HSE06 gives missing O atom near the interface of a HfSiO4 film on Si(001) (0.7 Å into amorphous HfSiO4 from interface 2 = lower (001) Si face against HfSiO4, 2 Hf + 1 Si coordinated site) (remark: one site in one model; a metastable level; not converged with the cell's size; a lower structure may be missing; this method missed its lab check; includes rebonding) a vertical trap level E_T − E_V(Si) for charge +2 → +1 of 0.81 eV, an E_relax after vertical transition (+2 → +1) of 0.66 eV and a 1D configuration coordinate offset ΔQ, charge states +2/+1 of 6.3 amu^½ Å.